formula & symmetry & system & functional & remark & total energy with respect to the R-3c structure [meV atom⁻¹] \\
\hline
CO$_{2}$ (carbon dioxide) & #136 & started as P42/mnm & HSE & doubtful: it includes the strain energy of another functional's geometry & -1.98 \\
YFeO$_{3}$ (YFO) & #74 & - & BEEF-vdW & doubtful: it includes the strain energy of another functional's geometry & -8.66 \\